According to PET-OMat-S (machine-learned potential), VPd5 (space group Cmmm) has a G_VRH of 71.88 GPa, a Hill Young's modulus EH of 189.4 GPa, a Hill-averaged Poisson ratio of 0.318, a longitudinal sound speed in the polycrystalline material of 4.979 km/s, a transverse wave speed cT in a polycrystalline solid of 2.574 km/s and a Debye temperature from elastic wave velocities of 348.9 K.

At the PBEsol level, orthorhombic Hf3ScCo2 (space group Fmm2, orthorhombic) shows a mean atomic volume of 17.5 Å3/atom.

According to PBEsol, Rb3K3OSe2 (space group Fmm2) has a direction-averaged hole mass mh (harmonic mean) of 0.705 m0.

According to r2SCAN, rhombohedral Ba4CaSe5 (space group R-3m, rhombohedral) has a direction-averaged hole mass mh (harmonic mean) of 0.639 m0.